DFT results

With DFT (r2SCAN), we obtain for Nb4C3 (Cmmm) a ΔE_f of -0.6 eV atom⁻¹.
With DFT (r2SCAN), we obtain for the (100) facet of MnO (P42/mnm) (on: cation) an E_ads(CO) on a metal or metalloid ion of -0.50 eV, an E_ads(H2O) on a metal or metalloid ion of -0.92 eV and a relative energy of adsorption ΔE_ad(CO) − ΔE_ad(H2O) at a surface metal or metalloid ion of 0.42 eV.